First-principles data

Calculations on Y in place of Hf paired with a vacancy of O at the 180° domain wall on (010) in polar orthorhombic (Pca21) HfO2 (with the tetragonal pattern kept and the polar layers in register, charge +1, defect at (0, 0, 0) and (0.25, -0.25, 0.25) of the non-polar parent's cell, 3-fold O site, one defect per 53 Å² of wall, wall moving with oxygen staying in its cation tetrahedron) with LDA on r²SCAN+rVV10 geometries (remark: not checked against measurements; the wall slides freely from some places; uncorrected for its images' field, which can attract the wall) yield an overall energy barrier for the domain wall to pass the defect, easier direction of 0.722 eV and a highest overall energy barrier for domain-wall motion past the defect in the harder direction of 0.908 eV.

Calculations on V_O at the 180° (100) domain wall in orthorhombic Pca2_1 Hf0.5Zr0.5O2 (with the tetragonal pattern reversed and the polar layers in register, cations ordered in planes that alternate along c, charge +2, defect at (0.25, 0.25, 0.25) of the non-polar parent's cell, 4-fold O site, one defect per 51 Å² of wall, wall moving with oxygen crossing the cation plane) with PBEsol on r²SCAN+rVV10 geometries (remark: not checked against measurements; the wall slides freely from some places; a well on the path isn't counted; uncorrected for its images' field, which can attract the wall) yield an overall energy barrier for the domain wall to pass the defect, easier direction of 0.429 eV and a highest overall energy barrier for domain-wall motion past the defect in the harder direction of 0.492 eV.